* Ta5Al3C (P-31m), In substituting for Al, 1 in 18: DFT (PBEsol) D(E) averaged from about 0.4 eV below to about 0.4 eV above E$_F$ 0.422 states/eV per atom
* ordered GeS$_{0.375}$Se$_{0.125}$Te$_{0.5}$ (Cm), antimony incorporated on the germanium sublattice (SbGe) (site 6 of 8), doped with 4.17% antimony: DFT (PBEsol) lattice constant a 17.75 Å, unit-cell edge length b 4.008 Å, c-axis length 12.96 Å